At the HSE12 level, the (100) surface of In2STe2 (Imm2) (6.5 Å film) (remark: doubtful: it includes the strain energy of another functional's geometry) shows a surface energy γ of 0.33 J/m².

According to SevenNet-0 (machine-learned potential), the (0001) Rh<sub>2</sub>Al<sub>3</sub> surface (P-3m1) (film thickness 10.2 Å) has a surface energy γ of 1.36 J/m².

At the PET-OMat-S (machine-learned potential) level, the (001) surface of Ba3Ga2Si4 (C2/m) (8.8 Å film) shows a surface energy γ of 0.44 J/m².

According to MACE-MPA-0 (machine-learned potential), the (110) Y<sub>3</sub>AgCu<sub>2</sub> surface (P4/mmm) (film thickness 4.9 Å) has a surface energy γ of 0.87 J/m².

At the GGA-PBEsol level, the (100) Cr<sub>8</sub>N surface (P4<sub>2</sub>/mnm) (film thickness 8.2 Å) shows a surface energy γ of 3.34 J/m².

According to GGA-PBEsol, the (110) half-Heusler ScPtSn surface (film thickness 4.5 Å) has a surface energy γ of 1.38 J/m².

At the r²SCAN level, the (110) Ti<sub>3</sub>NSe surface (Cmcm) (film thickness 6.1 Å) shows a surface energy γ of 1.66 J/m².

At the PET-MAD-S 1.6 (machine-learned potential) level, the (100) Zr<sub>3</sub>SiN surface (Cmcm) (film thickness 3.4 Å) shows a surface energy γ of 2.08 J/m².

At the PET-MAD-S 1.6 (machine-learned potential) level, the (010) surface of Sc6Se2S3 (C2/m) (16.4 Å film) shows a surface energy γ of 1.08 J/m².

According to BEEF-vdW, the (001) Fe<sub>4</sub>Co surface (Fmmm) (film thickness 9.9 Å) (remark: doubtful: it includes the strain energy of another functional's geometry) has a surface energy γ of 2.42 J/m².

At the HSE level, the (0001) 9R lithium surface (R-3m) (film thickness 5.0 Å) (remark: doubtful: it includes the strain energy of another functional's geometry) shows a surface energy γ of 0.51 J/m².

According to r²SCAN, the (100) Lu<sub>2</sub>TlF<sub>7</sub> surface (Cmmm) (film thickness 10.3 Å) has a surface energy γ of 0.49 J/m².

At the r²SCAN level, the (110) MgYPt<sub>2</sub> surface (Fm-3m) (film thickness 7.0 Å) shows a surface energy γ of 1.10 J/m².

At the HSE level, the (11-20) Ta<sub>4</sub>GaGeC<sub>2</sub> surface (P-6m2) (film thickness 7.9 Å) (remark: doubtful: it includes the strain energy of another functional's geometry) shows a surface energy γ of 2.65 J/m².

At the HSE level, the (100) MgLaPdSi<sub>2</sub> surface (I-4m2) (film thickness 8.3 Å) (remark: doubtful: it includes the strain energy of another functional's geometry) shows a surface energy γ of 1.49 J/m².

According to r²SCAN, the (010) SrAu<sub>2</sub>SnS<sub>4</sub> surface (I222) (film thickness 7.6 Å) has a surface energy γ of 0.36 J/m².

According to r²SCAN, the (010) Au<sub>2</sub>GaTe<sub>3</sub> surface (Cc) (film thickness 19.7 Å) has a surface energy γ of 0.30 J/m².

According to EAM (force field), the (110) Ag<sub>2</sub>Cu<sub>3</sub> surface (P4/mmm) (film thickness 7.9 Å) has a surface energy γ of 1.11 J/m².

At the PET-OMat-S (machine-learned potential) level, the (100) CoPd<sub>5</sub> surface (Cmmm) (film thickness 5.7 Å) shows a surface energy γ of 1.60 J/m².

At the MS-B86bl level, the (001) MgZrSb surface (I4/mmm) (film thickness 14.7 Å) (remark: doubtful: it includes the strain energy of another functional's geometry) shows a surface energy γ of 0.52 J/m².

According to AM05, the (10-10) surface of Tl2ZrF6 (P-3m1) (15.8 Å film) has a surface energy γ of 0.10 J/m².

According to r²SCAN+SOC, the (110) surface of Zr2Ru3PdSi3 (Amm2) (3.5 Å film) (remark: doubtful: it includes the strain energy of another functional's geometry) has a surface energy γ of 2.27 J/m².

At the SevenNet-l3i5 (machine-learned potential) level, the (11-20) Co<sub>4</sub>Pd surface (R-3m) (film thickness 6.3 Å) shows a surface energy γ of 2.32 J/m².

According to r²SCAN+D3(BJ), the (11-20) SrPtPoO<sub>6</sub> surface (P312) (film thickness 10.8 Å) has a surface energy γ of 1.53 J/m².

According to r²SCAN+rVV10, the (100) LiSr<sub>2</sub>RuO<sub>6</sub> surface (I4/m) (film thickness 10.9 Å) (remark: doubtful: it includes the strain energy of another functional's geometry) has a surface energy γ of 1.13 J/m².

According to r²SCAN, the (100) ZrRuAl surface (Cmcm) (film thickness 8.2 Å) has a surface energy γ of 2.06 J/m².

According to HISS, the (101) NbSiSb surface (P4/nmm) (film thickness 6.6 Å) (remark: doubtful: it includes the strain energy of another functional's geometry) has a surface energy γ of 1.92 J/m².

At the HSE level, the (10-11) Pt<sub>2</sub>Au<sub>3</sub> surface (R-3m) (film thickness 7.3 Å) (remark: doubtful: it includes the strain energy of another functional's geometry) shows a surface energy γ of 1.35 J/m².

At the r²SCAN level, the (110) TiCoAgAl surface (P4mm) (film thickness 4.0 Å) shows a surface energy γ of 1.58 J/m².

At the r²SCAN level, the (100) Ca<sub>2</sub>Pd<sub>2</sub>Bi surface (C2/c) (film thickness 14.6 Å) shows a surface energy γ of 0.81 J/m².

According to HSE, the (11-20) face of rubidium hexafluorobromate (RbBrF<sub>6</sub>) (R-3m) (film thickness 7.8 Å) has a surface energy γ of 0.04 J/m².

According to r²SCAN, the (010) surface of Pb6Se5Te (C2/m) (13.1 Å film) has a surface energy γ of 0.33 J/m².